Calculated properties

We ran DD-r2SCAN on Sb incorporated on the Y sublattice in cubic Y2O3 (Y site, CN = 6 (O), d_avg = 2.28 Å, M = 1 μB (q = +1), 0 μB (q = 0)) (remark: one charge is never the lowest (negative U)) and found that its (0/+1) level relative to the valence band maximum is 3.37 eV and its (0/+1) level's depth below the conduction band minimum is 3.45 eV.
We ran DD-r2SCAN on Ti incorporated on the Al sublattice in B3 AlAs (spin state with total moment 1 μB for defect charge 0 and 2 μB for defect charge -1) and found that its (−1/0) level relative to the valence band maximum is 1.76 eV and its (−1/0) level's depth below the conduction band minimum is 0.59 eV.
We ran hybrid DFT (HSE06) on a defect pair of a N vacancy defect and interstitial H in beta-Si3N4 (N sublattice position coordinated by 3 Si atoms, mean separation 1.73 Å, total spin magnetization 1 μB (charge state +1), 0 μB (charge state 0), metastable state of the 0 defect) (remark: one charge is never the lowest (negative U)) and found that its (0/+1) level relative to the valence band maximum is 1.78 eV and its (0/+1) level's depth below the conduction band minimum is 3.99 eV.
We ran G0W0 from r2SCAN + r2SCAN relaxation energies on vanadium incorporated on the Si sublattice in Si2CN4 [No. 41] (remark: less sure for a partly filled d or f shell; the host's gap may be too narrow; not converged with the cell's size; not checked against measurements) and found that its (0/+1) level relative to the valence band maximum is 2.17 eV.
When Sc incorporated on the Sn sublattice in rutile SnO2 (spin state with total moment 2 μB for defect charge +1 and 1 μB for defect charge 0) is calculated with hybrid DFT (HSE06), the (0/+1) level relative to the valence band maximum is 0.32 eV and the (0/+1) level's depth below the conduction band minimum is 2.54 eV.
We ran DFT (r2SCAN) on S on O's site next to Zr on Si's site in α-quartz SiO2 [P3221] (net spin 1 μB at charge +3 and 0 μB at charge +2, in a metastable form at charge +3) (remark: it has rearranged away from the named sites; an unsure charge correction; one charge would lose its carrier to a band; this method missed its lab check) and found that its (+2/+3) level relative to the valence band maximum is -0.67 eV and its (+2/+3) level's depth below the conduction band minimum is 7.28 eV.
We ran DFT (r2SCAN) on interstitial O in amorphous InGaZnO4 (at a site where it rests at charge 0 as a peroxide ion, with O bonded to Ga at 2.00 Å, Zn at 2.28 Å, and O bonded to Ga at 1.93 Å, Zn at 2.14 Å, In at 2.43 Å) (remark: a learned potential made the glass; not checked against measurements, and a related check on crystals missed; one site in one model) and found that its (−2/0) level relative to the valence band maximum is 0.36 eV.
When a vacancy of W in free-standing monolayer WSe2 (2H) under 2% biaxial compression is calculated with hybrid DFT (HSE06) (remark: a charge is only barely stable; such values missed their lab check), the (0/+1) level relative to the valence band maximum is 0.13 eV, the (0/+1) level's depth below the conduction band minimum is 2.02 eV and the defect level ε(+1/0) with respect to the vacuum level is -5.28 eV.
When a defect pair of a S substitutional and a Zn substitutional in diamond cubic Si (spin state with total moment 1 μB for defect charge +1 and 0 μB for defect charge 0) is calculated with hybrid DFT (HSE06), the (0/+1) level relative to the valence band maximum is 0.03 eV and the (0/+1) level's depth below the conduction band minimum is 1.11 eV.
When antimony atom replacing sulfur in a free-standing 1T-ZrS2 monolayer is calculated with r2SCAN+rVV10 (remark: such values missed their lab check), the (−1/0) level relative to the valence band maximum is 1.10 eV, the (−1/0) level's depth below the conduction band minimum is 0.44 eV and the defect level ε(0/-1) with respect to the vacuum level is -5.70 eV.
When a single interstitial Ir atom in a-Si4O5N2 (averaged over cells with only the lowest-energy site of each counted) is calculated with HSE06 on r2SCAN geometries (remark: not checked against measurements; a learned potential made the glass), the (+1/+2) level relative to the valence band maximum is 0.69 eV, the (0/+1) level relative to the valence band maximum is 1.75 eV and the (−1/0) level relative to the valence band maximum is 3.38 eV.
When Zn incorporated on the Ge sublattice in Ge4Se3S [No. 2] (at the 2i position of the ordered alloy, a site surrounded by 1 S and 2 Se atoms at 2.53 Å on average) is calculated with DD-RSH-CAM (remark: a charge may not be stable), the (−2/0) level relative to the valence band maximum is 1.24 eV and the (−2/0) level's depth below the conduction band minimum is 0.17 eV.
When Si on Hf's site next to Ti on Hf's site in monoclinic HfO2 [P21/c] (in its lowest form at each charge) is calculated with hybrid DFT (HSE06) (remark: the spin is unsure; not checked against measurements), the (−2/−1) level relative to the valence band maximum is 4.89 eV, the ∂(ε(-1/-2) − E_VBM)/∂P is 20 meV/GPa and the d(EC − ET)/dp, -1/-2 level is -20 meV/GPa.
When Ge incorporated on the Zn sublattice in cubic ZnS (spin state with total moment 1 μB for defect charge +1 and 0 μB for defect charge 0) is calculated with DD-r2SCAN, the (0/+1) level relative to the valence band maximum is 1.95 eV and the (0/+1) level's depth below the conduction band minimum is 1.99 eV.
When Tc incorporated on the In sublattice in zinc-blende InP [No. 216] (spin state with total moment 1 μB for defect charge +1 and 0 μB for defect charge 0) is calculated with HISS (remark: this method missed its lab check), the (0/+1) level relative to the valence band maximum is 0.48 eV and the (0/+1) level's depth below the conduction band minimum is 1.25 eV.
When a defect pair of Si incorporated on the As sublattice and a Ga vacancy defect in zinc-blende GaAs [No. 216] (spin state with total moment 0 μB for defect charge -2 and 1 μB for defect charge -3) is calculated with HISS (remark: the pair isn't bound at some charges; this method missed its lab check), the (−3/−2) level relative to the valence band maximum is 1.34 eV and the (−3/−2) level's depth below the conduction band minimum is 0.38 eV.
When Se incorporated on the F sublattice in trigonal YOF is calculated with hybrid DFT (HSE06) (remark: the host's gap may be too narrow; not checked against measurements), the (−1/+1) level relative to the valence band maximum is 2.63 eV and the (−1/+1) level's depth below the conduction band minimum is 4.01 eV.
We ran r2SCAN with HSE06 band edges on interstitial Co in zeta-Nb2O5 (remark: a lower state may be missing; less sure for a partly filled d or f shell; an unsure finite-size correction; the carriers may be the host's own; a charge may not be stable; the host's gap is unsure) and found that its (+5/+7) level relative to the valence band maximum is 0.36 eV and its (+5/+7) level's depth below the conduction band minimum is 3.70 eV.
When Nb incorporated on the Ca sublattice in fluorite CaF2 is calculated with hybrid DFT (HSE06) (remark: less sure for a partly filled d or f shell; the host's gap may be too narrow), the (−1/0) level relative to the valence band maximum is 9.16 eV and the (−1/0) level's depth below the conduction band minimum is 0.28 eV.
When Cr incorporated on the Zr sublattice in zircon (ZrSiO4) is calculated with r2SCAN with HSE06 band edges (remark: less sure for a partly filled d or f shell; the host's gap may be too narrow; this method missed its lab check), the (0/+1) level relative to the valence band maximum is 0.87 eV, the (0/+1) level's depth below the conduction band minimum is 5.58 eV, the (−1/0) level relative to the valence band maximum is 1.88 eV, the (−1/0) level's depth below the conduction band minimum is 4.57 eV, the (−2/−1) level relative to the valence band maximum is 4.78 eV and the (−2/−1) level's depth below the conduction band minimum is 1.67 eV.
When As incorporated on the Se sublattice in zinc-blende ZnSe (global-minimum configuration found for each charge state) is calculated with DFT (r2SCAN) (remark: the spin is unsure; one charge would lose its carrier to a band; not checked against measurements), the (0/+1) level relative to the valence band maximum is -0.35 eV, the ∂(ε(+1/0) − E_VBM)/∂P is -110 meV/GPa and the d(EC − ET)/dp, +1/0 level is 176 meV/GPa.
We ran DD-RSH-CAM + a hydrogenic model with r2SCAN's band mass on Be on In's site in InAl3As4 [P-43m] (an ordered alloy) (remark: this method missed its lab check) and found that its (−1/0) level relative to the valence band maximum is 0.09 eV and its (−1/0) level's depth below the conduction band minimum is 2.17 eV.
We ran hybrid DFT (HSE06) on W on Pb's site in PbZrO3 [Pbam] (on the 4h site with 8 O neighbours at a mean 2.73 Å) (remark: spin-orbit coupling matters here, and is left out; less sure for a partly filled d or f shell; the host's gap is unsure) and found that its (+2/+4) level relative to the valence band maximum is 2.39 eV, its (+2/+4) level's depth below the conduction band minimum is 1.53 eV, its (−2/−1) level relative to the valence band maximum is 3.30 eV, its (−2/−1) level's depth below the conduction band minimum is 0.63 eV, its (−4/−2) level relative to the valence band maximum is 3.39 eV and its (−4/−2) level's depth below the conduction band minimum is 0.54 eV.
We ran hybrid DFT (HSE06) on interstitial Cl in InAl3P4 [P-43m] (an ordered alloy) (remark: a lower state may be missing; the host's gap may be too narrow; this method missed its lab check) and found that its (−1/+1) level relative to the valence band maximum is 1.37 eV and its (−1/+1) level's depth below the conduction band minimum is 1.03 eV.